r2SCAN+rVV10 predicts that RbSrBr3 in R-3 has a conduction-band effective mass parallel to the ab plane of 0.40 m_e and an electron effective mass me* along the c direction of 0.41 m_e.

r2SCAN predicts that Fr2PbO3 in Cmcm has an electron effective mass me* along the c direction of 0.33 m_e, an electron effective mass along a of 0.40 m_e and a b-axis electron effective mass of 0.43 m_e.

r2SCAN+U predicts that La2MnRhO6 in C2/m has an electron effective mass me* along the c direction of 0.73 m_e and a b-axis electron effective mass of 1.6 m_e.

r2SCAN+U predicts that MnTi2GeO6 in R3 has a conduction-band effective mass parallel to the ab plane of 7.1 m_e and an electron effective mass me* along the c direction of 11 m_e.

r2SCAN+rVV10 predicts that LiAgSn2Cl6 in R3 has a conduction-band effective mass parallel to the ab plane of 1.4 m_e and an electron effective mass me* along the c direction of 1.3 m_e.

r2SCAN+rVV10 predicts that C₃₆H₃₄O₂ in P1̄ has an effective electron mass along a direction 13° from [010] of 1.3 m_e and an electron effective mass along a of 8.1 m_e.

r2SCAN+rVV10 predicts that ordered TiNBr₀.₅Cl₀.₅ in Pmm2 has an electron effective mass along a of 0.24 m_e and a b-axis electron effective mass of 0.41 m_e.

r2SCAN+rVV10 gives C₁₄H₁₂CuN₆NiO₂ in C2/c an effective electron mass at 13° to the a* axis of 11 m_e.

r2SCAN+rVV10 predicts that CeNdBr5 in P21/m has a b-axis electron effective mass of 5.1 m_e and a me* (11° from [100]) of 46 m_e.

r2SCAN+rVV10 predicts that KTl4Cl5 in Immm has an electron effective mass along a of 0.40 m_e, a b-axis electron effective mass of 0.42 m_e and an electron effective mass me* along the c direction of 1.8 m_e.

r2SCAN gives Ag₂CdGeS₄ in I4̄2m a conduction-band effective mass parallel to the ab plane of 0.17 m_e and an electron effective mass me* along the c direction of 0.20 m_e.

r2SCAN+U+rVV10 predicts that K2TlCrCl8 in P2/m has a b-axis electron effective mass of 0.54 m_e, an electron effective mass at 6° from [101] of 1.6 m_e and an electron effective mass along [101̄] of 10 m_e.

r2SCAN+rVV10 predicts that C₁₈H₂₂N₂O₆ in C2 has a me* (3° from [100]) of 15 m_e, a b-axis electron effective mass of 25 m_e and an effective mass of electrons at an angle of 3° to the normal of the ab plane of 48 m_e.

r2SCAN gives Cs₂ZrF₆ in P3̄m1 a conduction-band effective mass parallel to the ab plane of 13 m_e and an electron effective mass me* along the c direction of 7.1 m_e.

r2SCAN+U gives SrCr₁₀O₁₅ in Cmce a b-axis electron effective mass of 6.9 m_e, an electron effective mass along a of 10 m_e and an electron effective mass me* along the c direction of 11 m_e.

r2SCAN+rVV10 predicts that ordered In₀.₂Ga₀.₈Sb in R3m has a conduction-band effective mass parallel to the ab plane of 0.022 m_e and an electron effective mass me* along the c direction of 0.032 m_e.

r2SCAN+U gives U₃O₇S in Pm an electron effective mass me* along the c direction of 27 m_e.

r2SCAN+U predicts that Sr₂Y₄Cu₂Fe₂O₁₃ in C2/c has an electron effective mass me* along the c direction of 1.2 m_e and a b-axis electron effective mass of 1.9 m_e.

r2SCAN+rVV10 gives GaPSe₄ in P4̄2c a conduction-band effective mass parallel to the ab plane of 0.85 m_e and an electron effective mass me* along the c direction of 0.63 m_e.

r2SCAN gives CaO₂ in C2/c an electron effective mass along a of 0.43 m_e, a b-axis electron effective mass of 1.5 m_e and an electron effective mass perpendicular to the ab plane of 12 m_e.

r2SCAN+rVV10 predicts that Hg(BF₄)Cl in C2/m has an electron m* at 3° relative to the c axis of 0.63 m_e, an effective electron mass at 3° to the a* axis of 0.90 m_e and a b-axis electron effective mass of 0.99 m_e.

r2SCAN+rVV10 gives C₂₈H₁₆N₁₀NiS₄ in I4̄ a conduction-band effective mass parallel to the ab plane of 1.7 m_e and an electron effective mass me* along the c direction of 28 m_e.

r2SCAN predicts that RbF·H₂O in Pnma has a b-axis electron effective mass of 0.49 m_e, an electron effective mass along a of 0.52 m_e and an electron effective mass me* along the c direction of 0.52 m_e.

r2SCAN gives Pd₂HfF₈ in C2/m an electron effective mass me* along the c direction of 3.2 m_e and a b-axis electron effective mass of 12 m_e.